Simulation summary

With HSE, we obtain for V_Si near the nitrided SiO2/4H-SiC interface on the polar faces (3.2 Å into the 4H-SiC from interface 1, the Si face, (0001), of 4H-SiC against nitrided SiO2, at a site bonded to 4 C) (remark: one site in one model; a metastable level; the defect moves or rebonds away from this site; a broken-symmetry spin state; this method missed its lab check) a transition level above valence band of 4H-SiC (0/-1) of 2.21 eV, a transition level below conduction band of 4H-SiC (0/-1) of 0.93 eV, a transition level above valence band of amorphous SiO2 (0/-1) of 4.73 eV and a transition level below conduction band of amorphous SiO2 (0/-1) of 2.74 eV.